a-HfO₂ slab with 6.7 surface OH per nm², trichloro(cyclopentadienyl)hafnium adsorbed on a full inhibitor layer of acetylacetone (enol) (bound by Hacac + OH* → C5H7O2* + H2O; 3.3 per nm²), 1.19 nm² cell | r2SCAN+rVV10 (remark: not checked against measurements; one patch of a glass that a learned potential made) | adsorption energy for molecular (undissociated) adsorption, negative if favorable: -0.58 eV
a-SiO₂ in the dried state (surface concentration of free OH: 1.4/nm²) with Si sites that are strained and exposed, reaction O-H* + Hf(MeCp)2Me(OMe) → O-Hf(MeCp)2(OMe)* + CH4 (Hf(MeCp)2Me(OMe) = methoxo(methyl)bis(methylcyclopentadienyl)hafnium), 1.45 nm² cell | HSE06-D3(BJ)//r2SCAN+rVV10 (remark: not checked against measurements; one patch of a glass that a learned potential made; the slab has a lower form) | reaction energy before product desorption, relative to the separated reactants: -2.74 eV | overall energy change of reaction from isolated reactants to isolated products: -2.59 eV | overall energy change from isolated reactants to isolated products (with annealing of the surface): -2.79 eV | product desorption energy: 0.15 eV
bare W(110), reaction [C7H17NO2Si]H* + Hf(NMe2)4 → [C7H17NO2Si]Hf(NMe2)3* + HNMe2 (Hf(NMe2)4 = tetrakis(dimethylamido)hafnium) at a full inhibitor layer of (3-aminopropyl)triethoxysilane (bound by APTES → SiC7H18NO2* + C2H5O*; 1.3 per nm²), 1.48 nm² cell, gas at 10 Pa | transition-state theory on rev-vdW-DF2//r2SCAN+rVV10 (remark: not checked against measurements; the reference layer relaxed to a lower form; with estimated vibrations) | log10 of the rate constant of the reverse reaction in s⁻¹ at 250 °C: 7.8 | Arrhenius desorption energy E_des of the gaseous product, T = 250 °C: 0.63 eV | log10 k in s⁻¹ for the product desorption step at 250 °C: 12.1 | log10 of the reactive uptake coefficient at 250 °C: -12.4
clean TiN(100) surface, H2 adsorbed on a full inhibitor layer of N,N-dimethylaniline (bound by PhNMe2 → C8H10N* + ½ H2; 2.2 per nm²), 1.78 nm² cell, gas at 10 Pa | transition-state theory on optB88-vdW//r2SCAN+rVV10 (remark: r2SCAN+rVV10 missed its lab check on layers' densities and losses) | log10 of the equilibrium fractional coverage by the intact molecule at 250 °C, ignoring reactions: -7.3
Si0.5Ge0.5(100)-(2×1), with one H on each dimer atom, reaction Si-H* + HfCp(NMe2)3 → Si-Hf(C5H5)(NMe2)2* + HNMe2 (HfCp(NMe2)3 = (cyclopentadienyl)tris(dimethylamido)hafnium), 1.22 nm² cell | ωB97M-V//r2SCAN+rVV10 (remark: not checked against measurements; one random arrangement of the alloy) | reaction energy before product desorption, relative to the separated reactants: -0.84 eV | overall energy change of reaction from isolated reactants to isolated products: -0.29 eV | product desorption energy: 0.55 eV
clean Cu(111), HfI4 adsorbed on a full inhibitor layer of butylphosphonic acid (bound by BuPO3H2 → PC4H10O3* + ½ H2; 5.4 per nm²), less one molecule per cell,, 1.48 nm² cell | r2SCAN+rVV10 (remark: the reference layer relaxed to a lower form) | closest Hf···H contact, Hf of the molecule to H of an inhibitor: 3.34 angstrom | elevation of the precursor's Hf above the highest non-hydrogen atom of the undisturbed layer: 3.5 angstrom | adsorbate net charge from Bader analysis: 0.03 e
Ru(0001) surface covered by a quarter monolayer of oxygen on hcp sites in a (2×2) pattern, MoO2Cl2 adsorbed on a full inhibitor layer of aniline (bound by aniline → C6H6N* + ½ H2; 4.0 per nm²), less one molecule per cell,, 1.76 nm² cell | r2SCAN+rVV10 (remark: not checked against measurements) | adsorption energy for molecular (undissociated) adsorption, negative if favorable: -2.09 eV